r2SCAN+rVV10 on rescaled rev-vdW-DF2 geometries gives out-diffusion of nitrogen at the Al-terminated (001) surface of θ-CuAl<sub>2</sub> (N_sub → N_ads at 1.4 atoms nm⁻², minimum-energy sites, subsurface site taken within the first 2.15 Å) (remark: not checked against measurements) an overall electronic energy barrier (w/o ZPVE) of 0.73 eV. r2SCAN+rVV10 gives the band of the bend of NH bonded to two Si (mixed with the Si-N stretch of NH2 bonded to Hf and Si; the 3rd highest in wavenumber of 4 such; one mode per cell) at the reacting site before the step N-HfCl3* + NH3 → N-HfCl2(NH2)* + HCl (earlier: HfCl4 binds at N-H and loses Cl as HCl) on β-Si<sub>3</sub>N<sub>4</sub>(0001) with 6.0 NH<sub>2</sub>/nm² and 6.0 NH/nm² (lateral cell size 1.5 nm²) (remark: such values missed their lab check in r2SCAN+rVV10; less sure, as it couples to atoms that were held) an ω<sub>harm</sub> of 773 cm^-1. r²SCAN predicts that an In atom (bonded to 5 O; to 6 O without the defect; 2.13 Å from the defect) at an O vacancy (charge 0; the missing O was bonded to 1 In and 2 Ga; nearest metals Ga at 1.6 Å, Ga at 1.6 Å, In at 2.1 Å, Zn at 3.2 Å and In at 3.2 Å) in amorphous In-Ga-Zn oxide (In:Ga:Zn = 2:1:1) (remark: such values missed their lab check, which had only other elements; a learned potential made the glass) has a C_Q(¹¹⁵In) of -297 MHz and a η (EFG) of 0.74. transition-state theory on r2SCAN+rVV10 predicts that a Pt monomer at a close-packed step on Mo(110) (remark: this method missed its lab check on barriers; the slab's magnetism may be an artefact) has a single-path rate of adatom descent at the step via the hopping mechanism at 25 °C of 0.53 s⁻¹, a single-path rate of adatom descent at the step via the hopping mechanism at 100 °C of 160 s⁻¹, a single-path rate of adatom descent at the step via the hopping mechanism at 250 °C of 110000 s⁻¹ and a single-path rate of adatom descent at the step via the hopping mechanism at 400 °C of 3.9e+06 s⁻¹. r2SCAN+rVV10 predicts that a Ta atom (in C10H31N5Ta; bonded to 5 N, and to O of the surface) of reacted Ta(NMe2)5 (turned into C10H31N5Ta (with H from the slab, on O)) on a-Al<sub>2</sub>O<sub>3</sub> with OH coverage of 7.2 nm⁻² (coverage 0.45 × 10¹⁴ cm⁻²) (remark: one small patch, and a learned potential made the glass; the surface is metastable, as it has a lower form; other products may be lower) has a shortest Ta–N bond of 2.01 Å, a maximum bond distance r<sub>max</sub>(Ta–N) of 2.32 Å, a r(Ta_ads–O_surf) of 2.19 Å and a height h above the top non-H atom of the adsorbate-free slab of 1.6 Å. optB88-vdW//rev-vdW-DF2 gives the reaction COH* → OH* + C* on Ni/Si-terminated NiSi(010) (axes b < a < c) (remark: the same calculation in rev-vdW-DF2 missed its lab check) a reaction barrier measured from the adsorbed reactant of 0.49 eV. r²SCAN predicts that cleavage on the (101) plane of tetragonal In (I4/mmm) (body-centred tetragonal structure, cut between atomic planes 2.72 Å apart) (remark: in r2SCAN the structure is unstable, or nearly so, even before it's strained) has an unrelaxed separation energy at an opening displacement of 1.05 Å of 0.362 J/m², an unrelaxed separation energy at an opening displacement of 1.4 Å of 0.468 J/m², an unrelaxed separation energy at an opening displacement of 1.9 Å of 0.575 J/m², an unrelaxed separation energy at an opening displacement of 2.6 Å of 0.659 J/m², an unrelaxed separation energy at an opening displacement of 3.6 Å of 0.704 J/m² and a decohesion energy for complete rigid separation of 0.719 J/m². r2SCAN+rVV10 gives a wurtzite GaN(0001) thin film sandwiched between MoSi<sub>2</sub>(110) electrodes under short-circuit conditions (8 cation planes thick, tetragonal MoSi2 strained to fit the film, single domain, planes counted from the interface that the polarization points away from) (remark: not checked against measurements; the electrode is strained by up to 5.8%; an electrode reconstructed; an interface reacted) an out-of-plane polar cation–anion displacement in cation layer 1 of 0.65 Å, an out-of-plane polar cation–anion displacement in cation layer 2 of 0.64 Å, an out-of-plane polar cation–anion displacement in cation layer 3 of 0.64 Å, an out-of-plane polar cation–anion displacement in cation layer 4 of 0.64 Å, an out-of-plane polar cation–anion displacement in cation layer 5 of 0.65 Å and an out-of-plane polar cation–anion displacement in cation layer 6 of 0.65 Å.